Q: What does HSE06 give for Sn_Ga-H complex near the a-Al2O3/a-InGa3Zn2O8 interface (0.7 Å into the amorphous InGa3Zn2O8 from interface 1) (remark: one site in one model; an unsure charge correction; not checked against measurements)?
A: The H dissociation energy to interstitial H 5.5 Å into a-InGa3Zn2O8, EF at the VBM of a-InGa3Zn2O8 is 0.17 eV and the binding energy (positive if bound) relative to interstitial H 5.5 Å into the amorphous InGa3Zn2O8, Fermi level at mid-gap of amorphous InGa3Zn2O8 is 0.17 eV.